Computed values

crystal & symmetry & case & theory & result \\
\hline
half-Heusler LiInGe & F-43m & - & PBEsol & Poisson's ratio (Voigt–Reuss–Hill average) 0.198; longitudinal sound speed in the polycrystalline material 4.333 km s⁻¹; S-wave velocity of the polycrystalline material 2.660 km s⁻¹; Θ$_D$ (elastic) 318.2 K \\
Al2NP & R3m & -1.6% biaxial strain in the (0001) plane & LDA & strain energy per atom 5.637 meV atom⁻¹; mean in-plane normal stress in the tension-positive convention -3.974 GPa \\